First-principles data

At the r2SCAN level, an ordered alloy with C on 1 of 16 Si sites in Si (space group Fd-3m) (neutral Si15C cell of symmetry F-43m, in shear on (111) along [11-2], other stresses relaxed) shows a Si–Si distance for the most elongated Si–Si neighbor pair under 17.5% shear strain of 2.448 angstrom, a Si–Si distance for the most elongated Si–Si neighbor pair under 21% shear strain of 2.471 angstrom, a Si–Si distance for the most elongated Si–Si neighbor pair under 24.5% shear strain of 2.500 angstrom, a Si–Si distance for the most elongated Si–Si neighbor pair under 28% shear strain of 2.528 angstrom, a Si–Si distance for the most elongated Si–Si neighbor pair under 31.5% shear strain of 2.560 angstrom and a Si–Si distance for the most elongated Si–Si neighbor pair under 35% shear strain of 2.591 angstrom.
At the r2SCAN level, CoSi2 (space group Fm-3m, no. 225) (C1 (fluorite) structure, hydrostatic pressure held at 8 GPa, pulled along [111] with the remaining stresses relaxed to that hydrostatic state, stress and strain zeroed after pressurization) shows an interatomic distance for the most elongated Si–Si neighbor pair under 9.4% tensile strain of 2.822 angstrom.